DFT results

The reaction O-SiH(NMe2)2* → O-SiH2(NMe2)* + MeN=CH2 (β-hydride elimination; following O-H* + SiH(NMe2)3 → O-SiH(NMe2)2* + HNMe2; the grafted Si is bonded to one O of the surface) on hydroxylated α-cristobalite SiO₂(101) with 4.9 single silanols per nm² (1.63 nm² supercell) was studied in r2SCAN+rVV10, where its zero-point correction to the activation barrier equals -0.13 eV and its zero-point correction to the reaction energy (to the separated products) equals -0.18 eV.

Within r2SCAN+rVV10, the reaction CH3* + H* → CH4(g) (recombinative desorption) at the two atoms of one dimer (Si-CH3 and Ge-H) on Si(001)-(2×1) with all other surface sites capped by H (2.36 nm² supercell) (remark: other bonds change too; the surface rearranged as it relaxed) is found to have a zero-point correction to the activation barrier of -0.08 eV and a zero-point correction to the reaction energy (to the separated products) of 0.00 eV.

Within r2SCAN+rVV10, the etch step *ReF2 + *F → ReF3(g) (the Re is an adatom, and takes F from the terrace) on Re(0001) with 1.0 F per nm² on its terrace (1.05 nm² cell) is found to have a zero-point correction to the activation barrier of -0.01 eV.

Within r2SCAN+rVV10, the reaction GaCl3(g) + H* → GaCl2* + HCl(g) (exchange with a surface group; the two bonds swap partners) at a surface Si atom on Si(111)-H surface (1.15 nm² supercell) is found to have a zero-point correction to the activation barrier (from the adsorbed state) of -0.09 eV, a zero-point correction to the transition-state energy (relative to the separated reactants) of -0.09 eV, a zero-point correction to the adsorption energy before reaction of 0.00 eV and a zero-point correction to the reaction energy (from the separated reactants to the separated products) of -0.04 eV.

The etch step *WO + *O → WO2(g) (the W is an adatom, and takes O from the terrace) on W(110) with 3.5×10¹⁴ O/cm² on its terrace (1.13 nm² supercell) was studied in r2SCAN+rVV10, where its zero-point correction to the activation barrier equals -0.04 eV and its zero-point correction to the reaction energy (to the separated products) equals -0.04 eV.

Within r2SCAN+rVV10, the reaction Ge-H* + Hf(NEtMe)4 → Ge-Hf(NEtMe)3* + HNEtMe (ligand exchange on a hydrogen-ended surface) on H-saturated Ge(100)-(2×1) dimer surface, one H per dimer atom (1.28 nm² supercell) is found to have a zero-point correction to the activation barrier (from the adsorbed state) of -0.03 eV, a zero-point correction to the transition-state energy (relative to the separated reactants) of -0.02 eV, a zero-point correction to the adsorption energy before reaction of 0.01 eV and a zero-point correction to the reaction energy (from the separated reactants to the separated products) of 0.14 eV.

The reaction CH4(g) → CH3* + H* (dissociative adsorption; CH3 goes to the Ga adatom and H to the N rest atom) at an adatom and the nearest rest atom (bare Ga and bare N) on clean GaN(0001̄)-(2×2) with Ga adatoms (1.05 nm² supercell) was studied in r2SCAN+rVV10, where its zero-point correction to the activation barrier (from the adsorbed state) equals -0.13 eV, its zero-point correction to the transition-state energy (relative to the separated reactants) equals -0.10 eV, its zero-point correction to the adsorption energy before reaction equals 0.03 eV and its zero-point correction to the reaction energy (from the separated reactants to the product) equals 0.08 eV.

Within r2SCAN+rVV10, the reaction SiH3(NiPr2) → SiH3* + NiPr2* (dissociative adsorption) on Ru(0001) with an ordered (2×2) adlayer of hcp-site O at θ = 1/4 (1.01 nm² supercell) is found to have a zero-point correction to the activation barrier (from the adsorbed state) of -0.12 eV, a zero-point correction to the transition-state energy (relative to the separated reactants) of -0.13 eV and a zero-point correction to the adsorption energy before reaction of 0.00 eV.